Simulation summary

| Formula | System | Theory | Remark | Quadrupole coupling C_Q of ⁶⁷Zn [MHz] |
|---|---|---|---|---|
| amorphous-phase InGaZnO4 | Zn atom (bonded to 5 O; 3.19 Å from the defect) at an O vacancy (charge +2; the missing O was bonded to 1 In, 2 Ga and 1 Zn; nearest metals In at 2.3 Å, Zn at 2.3 Å, Ga at 2.4 Å, Ga at 2.7 Å and Ga at 2.9 Å) | HSE06 on r²SCAN geometries | such values missed their lab check; a learned potential made the glass; includes a lasting rearrangement of the glass; the sign means little, as η is near 1 | 21.8 |
| In-Zn-O in the amorphous phase (In:Zn at. ratio 1:5) | Zn atom (bonded to 4 O; 3.71 Å from the defect) at an O vacancy (charge 0; the missing O was bonded to 4 Zn; nearest metals Zn at 1.7 Å, Zn at 1.9 Å, Zn at 2.1 Å, Zn at 2.8 Å and Zn at 2.9 Å) | HSE06 on r²SCAN geometries | such values missed their lab check; a learned potential made the glass; it may ionize in a larger cell; the sign means little, as η is near 1 | -11.2 |